| formula | symmetry | system | theory | distance from H to its nearest atom (in the bulk, charge +1) [Å] | Löwdin charge of H (in the bulk, charge +1) [e] |
|---|---|---|---|---|---|
| SiC | P63mc, no. 186 | interstitial H at the Si core of the basal 30° Shockley partial, 4H polytype, Burgers vector 1/3⟨1-100⟩, line along ⟨11-20⟩, glide plane (0001), core structure: glide set, with its core atoms paired along the line, one defect per 12.3 Å of line | r2SCAN | 1.11 | 0.27 |